| Crystal | Space group | System | Method | Energy relative to the unstrained cell [meV/atom] | Mean in-plane stress, positive in tension [GPa] |
|---|---|---|---|---|---|
| W$_{3}$MoFe$_{8}$ | #156 | (10$\bar{1}$0) plane strained biaxially by +1% | SevenNet-0 (machine-learned potential) | 2.843 | 3.678 |
| KAg$_{3}$Se$_{2}$ | #12 | (010) plane strained biaxially by +0.8% | DFT-PBEsol | 0.537 | 0.481 |